Simulation summary

Task: estimate the MS-PBEl result for GaTi (Amm2) (remark: doubtful: it includes the strain energy of another functional's geometry).
Answer: formation energy from the elements -0.47 eV per atom

Task: estimate the LDA result for CuGaSn (F-43m).
Answer: formation energy from the elements -0.06 eV per atom

Q: What does HSE06 give for MoTiS3Te (P3m1) (remark: doubtful: it includes the strain energy of another functional's geometry)?
A: The formation energy from the elements is -0.94 eV per atom.

Task: estimate the MS2 result for AuMg2N (R-3m) (remark: doubtful: it includes the strain energy of another functional's geometry).
Answer: formation energy from the elements -0.59 eV per atom

Task: estimate the PET-OMat-S (machine-learned potential) result for Co3RhAs4 (Pm).
Answer: formation energy from the elements -0.32 eV per atom

Measurements on PbO2 (tetragonal, P42/mnm) find a formation enthalpy of -277.4 kJ/mol (298 K).
Task: estimate the r2SCAN result for pyrite-type plumbic oxide.
Answer: formation energy from the elements -0.93 eV per atom

Q: What does LDA give for CoNi2InSb (P3m1)?
A: The formation energy from the elements is -0.09 eV per atom.

Q: What does WC give for Hg2Sr2PAs (P-6m2)?
A: The formation energy from the elements is -0.60 eV per atom.

Q: What does HSE06 give for Li2MgSnSe4 (I-4)?
A: The formation energy from the elements is -1.07 eV per atom.

Q: What does optB88-vdW give for ZrLaAs2 (R-3m)?
A: The formation energy from the elements is -1.38 eV per atom.

Q: What does optB88-vdW give for MgTi3C (Pm-3m) (remark: doubtful: it includes the strain energy of another functional's geometry)?
A: The formation energy from the elements is -0.40 eV per atom.

Task: estimate the LDA result for MnSbO2I (P21/m) (remark: not the ground state; doubtful: it includes the strain energy of another functional's geometry).
Answer: formation energy from the elements -1.23 eV per atom

Q: What does MACE-MPA-0 (machine-learned potential) give for Zn3Zr2Ge (Pmm2)?
A: The formation energy from the elements is -0.38 eV per atom.

Task: estimate the r²SCAN+rVV10 result for PbNi2Ti (Fm-3m).
Answer: formation energy from the elements -0.16 eV per atom

Q: What does PET-OMat-S (machine-learned potential) give for CdPb2SeTe2 (Imm2)?
A: The formation energy from the elements is -0.41 eV per atom.

Task: estimate the vdW-DF3-opt2 result for BiSbTe2Cl2 (Pm).
Answer: formation energy from the elements -0.61 eV per atom

Q: What does r²SCAN+SOC give for Al4BNAs4 (R3m)?
A: The formation energy from the elements is -0.38 eV per atom.

Q: What does r2SCAN give for AlPdBaSi2 (I-4m2)?
A: The formation energy from the elements is -0.55 eV per atom.

Q: What does AM05 give for GaAlZn4Ba2Ge2 (Amm2) (remark: doubtful: it includes the strain energy of another functional's geometry)?
A: The formation energy from the elements is -0.33 eV per atom.

Q: What does r2SCAN give for Pb4SeTe3 (Pmmm)?
A: The formation energy from the elements is -0.54 eV per atom.

Task: estimate the PBEsol result for PtIr3Ti4Ge4 (P-43m).
Answer: formation energy from the elements -0.70 eV per atom

Q: What does LDA give for Sn4S2SeTe (C2/m)?
A: The formation energy from the elements is -0.38 eV per atom.

Q: What does mBEEF give for molybdenum dinitride (Fd-3m)?
A: The formation energy from the elements is -0.17 eV per atom.

Experiment gives TaB2 (P6/mmm) a formation enthalpy of -209.2 kJ/mol (hexagonal, 298 K).
Task: estimate the r²SCAN+rVV10 result for AlB2-type tantalum diboride (P6/mmm).
Answer: formation energy from the elements -0.68 eV per atom